Computed values

[r2SCAN+rVV10] PtSSe (P3m1), Fᵢ[0] center, simulation box of 24 atoms: theoretical largest Eg near the Fermi energy = 0.255 eV, theoretical HOMO-LUMO gap = 0.000 eV
[MACE-MPA-0 (machine-learned potential)] Ga₃AsN₂ (I4̄m2) (remark: doubtful: it relaxed to a cell whose proportions differ from the given one's by over 8%): V/N = 15 Å^3/atom
[LDA (VWN)] Ce₂TeI₂ (R3̄m), isolated sheet, 2-layer stack: magnetization M = 0.5 μ_B/atom
[r2SCAN+rVV10] Zn2SSe (R3m), (11-20) surface, 3.9 Å film: ionization energy = 6.2 eV
[r2SCAN+D3(BJ)] ZnTiO3 (C2/m): enthalpy of formation = -2.6 eV per atom; vs measured: ZnTiO3 (R-3): formation enthalpy = -309.1 kcal/mol, or -2.681 eV/atom (298 K)
[DFT (LDA)] WMoTe4 (P-6m2): theoretical largest Eg near the Fermi energy = 0.736 eV, theoretical HOMO-LUMO gap = 0.736 eV
[PBE+D3(BJ)] ordered WS₁.₇₅Te₀.₂₅ (P3m1), Bi(W) center (site 2 of 4), with 25% bismuth: a = 3.291 Å, unit-cell parameter c = 25.08 Å, ⟨dNN⟩ (dopant site, 6-fold coordination) = 2.701 Å, ΔV_atom/V_atom = 8.183 %
[DFT (r2SCAN)] titanium molybdenum silicide Ti₂MoSi₆ (C222), (001) facet, thickness t = 19.4 Å: average nearest-neighbour interatomic distance = 2.541 Å, z_max − z_min of the slab's atomic positions = 17.40 Å, minimum nearest-neighbour distance = 2.523 Å
[SevenNet-0 (machine-learned potential)] barium copper oxide BaCu₂O₂ (I4₁/amd): enthalpy of formation = -1.4 eV per atom
[DFT (r2SCAN)] YScInN3 (C2/m), (100) surface, 4.9 Å film: work function φ = 3.1 eV
[DFT-PBE] BaTi2As2O (P4/mmm): DOS within ~0.4 eV of EF = 0.587 states/eV per atom
[DFT-PBEsol] Pd-Ni compound PdNi₃ (Pmmm), (110) facet, thickness t = 8.3 Å: work function φ = 5.2 eV
[revPBE+D3(BJ)] ordered SnTe₀.₂₅S₀.₇₅Se (P3m1), isolated sheet, thickness 1 layer: EA = 5.2 eV
[rev-vdW-DF2] Ge2Bi3SbTe8 (Pm): enthalpy of formation = -0.2 eV per atom
[DFT-PBEsol] Co-Fe compound CoFe (Cmmm), (010) facet, thickness t = 12.0 Å: magnetization M = 2.2 μ_B/atom
[DFT (r2SCAN)] (112̄0) w-boron nitride surface, thickness t = 7.6 Å (remark: doubtful: it includes the strain energy of another functional's geometry): surface energy per unit area = 2.4 J/m2